HSE06 predicts that a (10-11)-oriented surface of rhombohedral ordered Ba0.5Sr0.5Te0.5Se0.5 (R3m) (terminated by a half-occupied layer of Te over Ba, from the bulk band edges) has an electron affinity of 2.8 eV.

r2SCAN with HSE06 band edges gives P vacancy in BeZnSi2P4 (I-4) a zero phonon line (electron capture at charge +1) of 1.00 eV, a relaxation energy (electron capture at charge +1) of 0.25 eV, a mean phonon energy (electron capture at charge +1) of 36 meV, a classical barrier to nonradiative capture (electron capture at charge +1) of 0.56 eV, an emission peak if radiative (electron capture at charge +1) of 0.75 eV and an emission width at 300 K (electron capture at charge +1) of 0.29 eV.